Computed values

rutile niobium(IV) oxide was studied in r2SCAN meta-GGA, where its net magnetic moment equals 0.00 μB per atom.